CaAuAlF10 (P3)
functional: HSE06
calculated E_g^dir: 4.39 eV

monoclinic NaBiTiO4 (P2/c, no. 13), (1 0 0)-oriented surface
functional: HSE06, as a correction to r2SCAN+rVV10
HSE06 ionisation potential (IP): 5.67 eV
EA (HSE06): 2.13 eV

monoclinic K2VSbS5 (P2_1/m, no. 11), (0 1 1)-oriented surface, slab: large
functional: the study of adsorption in HSE06 (starting from r2SCAN+rVV10's structures)
E_ad of H using HSE06: -0.12 eV

monoclinic Zr3SnC2Sb (P2_1/m, no. 11)
functional: r²SCAN
volume: 18.3 Å³ per atom

pyrochlore Nd2Zr2O7
functional: HSE06
remark: 4f levels left out
calculated E_g^dir: 5.17 eV

TaW3B4 (Pmm2)
functional: r²SCAN
crystallographic density D_x: 15.28 g/cm3
energy above the convex hull of competing phases: 11 meV atom⁻¹
E_coh per atom: 7.56 eV per atom
density of states at the Fermi energy: 0.31 per eV per atom

Hg2GeTe2Se2 (C2)
functional: r2SCAN+rVV10
modulus of rigidity: 16 GPa
elastic modulus (E): 42 GPa

hexagonal Ti2Co3Ni3 (P-6m2, no. 187), (10-13)-oriented surface
functional: r²SCAN
surface energy: 2.47 J/m^2

SrLaAsS (R3m)
functional: G0W0 with spin-orbit coupling
calculated electronic band gap: 1.40 eV

monoclinic InGa2AlO6 (C2/m, no. 12), (1 0 0)-oriented surface
functional: r²SCAN
ionization potential: 7.07 eV

orthorhombic Pd3As2P4 (Pbca, no. 61)
functional: r²SCAN
calculated electronic band gap: 0.00 eV

tetragonal ZnO (P4_2/mnm, no. 136)
functional: HSE06
magnetic moment: 0.00 μ_B/atom
experiment: ZnO (P63mc): saturation moment per atom 0.0045 μB (298 K, defect-induced magnetism, 480 nm thick film, maximum versus thickness; bulk is diamagnetic, SQUID magnetometry)

rhombohedral Hf3Zr9O4 (R32, no. 155), (11-26)-oriented surface
functional: r²SCAN
surface energy: 1.84 J/m^2

orthorhombic AcBiO2Te (Cmcm, no. 63), (1 3 0)-oriented surface
functional: r2SCAN+rVV10
surface energy: 0.84 J/m^2

rhombohedral Rb2Mg7Mo12O32 (R-3m, no. 166)
functional: r²SCAN
magnetic moment: 0.01 μ_B/atom

PdPtSi2 (P21/m), (011) surface
functional: the study of adsorption in HSE06 (starting from r2SCAN's structures)
E_ad of H using HSE06: -0.82 eV
adsorption energy E_ads of CO calculated with the HSE06 hybrid functional: -0.61 eV
HSE06 adsorption energy difference E_ads(H) − E_ads(CO): -0.21 eV

TlScHf2N2 (P63/mmc), (10-12) surface
functional: LDA
surface energy: 1.85 J/m^2

orthorhombic CaAgSF (Pccm, no. 49)
functional: r2SCAN+rVV10
formation energy: -2.27 eV per atom

orthorhombic Nb2SnB2 (Immm, no. 71)
functional: r²SCAN
volume: 14.2 Å³ per atom

trigonal Li2CuSc2Hf6Te8Se8 (P3m1, no. 156), without spin polarization
functional: r2SCAN+rVV10
formation energy: -1.26 eV per atom

monoclinic LiFe5As4 (C2/m, no. 12)
functional: r²SCAN
volume: 14.2 Å³ per atom

hexagonal Mg35Se (P-6m2, no. 187)
functional: r²SCAN
volume: 22.3 Å³ per atom

orthorhombic CsGaH2 (Cmcm, no. 63)
functional: r²SCAN
formation energy: -0.31 eV per atom

monoclinic Zn38PtGeTe40 (Pm, no. 6)
functional: r2SCAN+rVV10
crystallographic density D_x: 5.79 g/cm3
energy above the convex hull of competing phases: 39 meV atom⁻¹
E_coh per atom: 2.67 eV per atom

rhombohedral Co2Pt3 (R-3m, no. 166)
functional: r²SCAN
modulus of rigidity: 98 GPa
elastic modulus (E): 259 GPa

triclinic Cs7BaSiAs7S16 (P1, no. 1)
functional: HSE06
calculated E_g^dir: 2.10 eV

rhombohedral La2Th2CN3 (R-3m, no. 166)
functional: r²SCAN
B_0: 148 GPa

tetragonal Bi4Cu8O4S7 (I4/mmm, no. 139), (0 0 1)-oriented surface
functional: r2SCAN+rVV10
WF: 6.31 eV

10H-SiC (P3m1, no. 156)
functional: r²SCAN
formation energy: -0.30 eV per atom
experiment: SiC (phase not stated): formation enthalpy -15 kcal/mol (298 K)

cubic Ti8W17Al7 (Fm-3m, no. 225), (1 0 0)-oriented surface
functional: r²SCAN
surface energy: 2.60 J/m^2

monoclinic Li2MgSiTe4 (Pc, no. 7)
functional: the study of doping limits (r2SCAN, against HSE06's band edges)
p-type dopability limit above the valence band edge: 0.76 eV
upper limit of the Fermi level under n-type doping, measured down from the CBM: 1.06 eV
lower of the n-type and p-type doping limits: 0.76 eV

cubic VFeSn (F-43m, no. 216)
functional: r²SCAN
B_0: 94 GPa